PtSnSSe3 in P3m1, no. 156
functional: rev-vdW-DF2
formation energy from the elements: -0.37 eV/atom

SnGeBi2Te5 in P1, P1 order with 44% unlike pairs
functional: DFT-PBE
cell volume per atom: 35.5 Å^3/atom

TaVC2 in R-3m, no. 166, (10-10) in-plane biaxial strain of +1%
functional: DFT-PBE
c: 15.04 angstrom
mass density: 10.27 g cm⁻³
mean nearest-neighbour distance: 2.154 angstrom
minimum first-shell distance around Ta: 2.204 angstrom
d_max from Ta to its first coordination shell: 2.215 angstrom
relative change in the (10-10) interplanar spacing: -0.560 %

VCrCN in Cm, no. 8
functional: revTPSS
remark: not the ground state
mean density of states in a window of roughly ±0.4 eV centred on EF: 0.693 states/eV per atom
largest single-site spin moment (m_max): 1.639 μB